Computed values

Within PBEsol on rescaled r2SCAN geometries, the bound vacancy–hydrogen pair in elemental tantalum (P42/mnm, tetragonal) (minimum-energy site among the crystallographically distinct Ta positions) (remark: not checked against measurements) is found to have a log10 of the vacancies per host atom needed to trap half of the H (100 °C) of -4.4, a log10 of the vacancies per host atom needed to trap half of the H (400 °C) of -2.7 and a log10 of the vacancies per host atom needed to trap half of the H (800 °C) of -1.8.